Computed values

With DFT-PBE, we obtain for Al₃Ga₂InP₆ in Cm an electron effective mass of 0.16 m_e. Calculations on TiZr₂HfSi₄ in Pm with DFT-PBEsol yield a N(E) within ~0.4 eV of EF of 0.332 states/eV per atom.